DFT results

Within r²SCAN+rVV10, the etch step (*Si)(*SiH)2SiH + CF3(g) → (*Si)(*SiH)2Si• + CHF3(g) (CF3• taking H) on Si(110), with one H on each top Si atom (1.25 nm² cell) is found to have a difference in outward supercell dipole between the transition state and the starting surface (TS minus surface) of -0.11 e Å, a q_Hirshfeld(reacting Si, TS) of 0.05 e, a q_Hirshfeld(reacting H, TS) of -0.08 e, a q_Hirshfeld(reacting C, TS) of 0.26 e and an outward dipole difference per cell, μ_final − μ_initial, between the surfaces after and before the step, with any gaseous product desorbed of -0.01 e Å.
Within r²SCAN+rVV10, the etch step (*Ge)(*GeH)(*Si)Si(OH) + HF(g) + H2O(g) → (*Ge)(*GeH)SiF(OH) + *SiH + H2O(g) (HF breaking the Si-Si back bond, with H2O as the proton's relay) on OH/H-terminated Si0.5Ge0.5(100) (OH on Si and H on Ge in each dimer, alternating sides of the row) (at the Si that starts bonded to O at 1.66, Si at 2.36, Ge at 2.40 and Ge at 2.47 Å, whose 2.36 Å bond breaks, 1.22 nm² cell) (remark: one random arrangement of the alloy; other bonds change too) is found to have an outward dipole difference per cell, μ_final − μ_initial, between the surfaces after and before the step, with any gaseous product desorbed of -0.08 e Å.
The etch step (*O)2SiF2 + COF2(g) → (*O)SiF3 + *OCOF (COF2 breaking the Si-O back bond) on amorphous SiO2 surface with 4.1 fluorine atoms per square nanometer (at the Si that starts bonded to F at 1.56, F at 1.58, O at 1.60 and O at 1.61 Å, whose 1.61 Å bond breaks, 1.45 nm² cell) was studied in r²SCAN+rVV10 (remark: one patch of a glass that a learned potential made; one site of one small amorphous model; the surface is metastable, as it has a lower form), where its difference in outward supercell dipole between the transition state and the starting surface (TS minus surface) equals 0.15 e Å and its dipole change Δμ per cell along the outward surface normal (adsorbed-product state minus starting surface) equals 0.03 e Å.
The etch step *GaBr2 + HBr(g) → *GaBr2-Br + H (on 1 Br) (HBr splitting its H-Br bond; once the site has reacted with 2 HBr) on amorphous InGaZnO4 with no adsorbates or capping groups (at a site with one Ga that starts bonded to O at 1.86, O at 1.96, O at 2.01, O at 2.03 and Br at 2.36 Å, 1.16 nm² cell) was studied in r²SCAN+rVV10 (remark: one patch of a glass that a learned potential made; the path only exchanges a proton, and ends with the molecule whole; the reference surface relaxed to a lower form; the site starts with other ligands than the equation's), where its difference in outward supercell dipole between the transition state and the starting surface (TS minus surface) equals 0.00 e Å.